DFT results

r2SCAN+rVV10 run on ZrO2 (polar orthorhombic, No. 29) doped with Y on 3.12% of cation sites and H on 1.56% of anion sites, fully relaxed Zr31YO63H supercell, one special quasi-random structure finished: effective coordination of Y atoms = 6.9, average bond length lav of Y = 2.253 angstrom, effective coordination of Zr atoms = 6.7, average bond length lav of Zr = 2.146 angstrom, effective coordination of O atoms = 3.4, average bond length lav of O = 2.147 angstrom
DFT (r2SCAN) run on amorphous mixed oxide of indium, gallium and zinc in the atomic proportions 2:1:2, O atom (bonded to 2 In and 1 Zn at 1.98 to 2.12 Å), defect-free, melt-quenched sample 7 (remark: such values missed their lab check; a learned potential made the glass) finished: nuclear quadrupole coupling constant C_Q of ¹⁷O = 3.44 MHz, asymmetry ηQ of the quadrupole coupling tensor = 0.36
r2SCAN+rVV10 run on bare Ru(0001) slab, surface Ru atom (bonded to H and 9 Ru, and to C of the adsorbate; level with the adsorbate-free surface's top heavy atom) beside intact adsorbed CpH, areal coverage of 0.99 per square nanometer finished: interatomic distance between bonded Ru and H atoms = 1.95 angstrom, minimum Ru–Ru bond length = 2.57 angstrom, longest Ru–Ru bond length = 2.73 angstrom, d(Ru–C_ads) = 2.60 angstrom
HSE06-D3(BJ)//r2SCAN+rVV10 run on (2×1) Ge(100) with one bromine atom chemisorbed on each atom of the surface dimers, etch step (*Ge)2(*GeBr)GeBr + H2O(g) + H2O(g) → (*Ge)2(*GeBr)Ge(OH) + HBr(g) + H2O(g) (H2O replacing Br, with a second H2O as the proton's relay), supercell cross-section 1.28 nm² (remark: its k-points omit Γ, so the gap may be too wide) finished: theoretical thin-slab bandgap (before the etch step, surface states included) = 1.63 eV, pre-reaction highest occupied energy level of the slab with respect to vacuum = -6.29 eV, slab conduction band minimum (CBM) including surface states, relative to vacuum, before reaction = -4.66 eV, theoretical band gap Eg of the thin slab after reaction (surface states included, any gas-phase product removed) = 1.65 eV, E_HOMO − E_vac of the slab (after the step, any gaseous product desorbed) = -6.23 eV, lowest unoccupied eigenvalue of the reacted slab, referenced to the vacuum level, with no gas-phase products present = -4.58 eV
RPBE//r2SCAN+rVV10 run on silanol-terminated SiO2(101) in the α-cristobalite structure, αOH = 4.9 OH/nm² (single silanols only), reaction O-Sb(NMe2)2* + H2O → O-Sb(NMe2)(OH)* + HNMe2 (co-reactant's ligand exchange; following O-H* + Sb(NMe2)3 → O-Sb(NMe2)2* + HNMe2; the grafted Sb is bonded to one O of the surface), periodic surface cell, 1.63 nm² (remark: not checked against measurements) finished: pre-reaction adsorption energy, negative when bound = -0.27 eV
all-electron r2SCAN ΔSCF on r2SCAN+rVV10 geometries run on gaseous cyclopentadiene (CpH), C atom (bonded to H and 2 C; C-C 1.35 to 1.49 Å; one of 2 alike), isolated molecule finished: C 1s CLS relative to C coordinated to 4 H in an isolated CH4 molecule = -0.85 eV
DFT-PBEsol run on RP-type layered perovskite Sr4Zr3O10, biaxially strained (001) film, ε = -2%, space group P21/c (remark: not checked against measurements; the Ruddlesden-Popper cell can't hold tilts that may lower it) finished: total-energy difference (strained minus stress-free cell) = 140.3 meV per formula unit, avg. in-plane stress (tensile +, compressive −) = -4.5 GPa
DFT (r2SCAN) run on amorphous ternary oxide containing indium and gallium in a mole ratio of 3 to 1, 11 O atoms (those within 4 Å of the defect) at an O vacancy (charge +2; the missing O was bonded to 2 In and 2 Ga; nearest metals Ga at 2.2 Å, Ga at 2.3 Å, In at 2.3 Å, In at 2.4 Å and Ga at 3.6 Å) (remark: not checked against measurements; a learned potential made the glass; without the cell's charged background, about 0.2 eV higher per unit of positive charge) finished: average initial-state O 1s core-level binding energy shift relative to the same atoms in the defect-free structure = 0.32 eV